Simulation summary

HSE run on ordered Si2.5Ge0.5P4 in Cc (remark: doubtful: it includes the strain energy of another functional's geometry) finished: enthalpy of mixing ΔH_mix from the P31c end members Si3P4 and Ge3P4 = 3.334 meV/atom